When the (11-20) surface of CaHgI2 [R-3m] (15.4 Å film) is calculated with HSEsol, the electron affinity is 2.21 eV.
When a (001) slab of Zr5S2 [C2/c] (film 12.7 angstroms in thickness) is calculated with r2SCAN+SOC, the work function is 3.49 eV.
We ran DFT (PBEsol) on Co2Fe3CrY2C2 [Fmmm] and found that its net magnetic moment is 0.44 μB/atom.
When a (110)-oriented film of Fr2Se (approx. thickness 15 Å, Cs instead of the outermost Fr) is calculated with DFT (PBEsol), the electron affinity is 1.82 eV.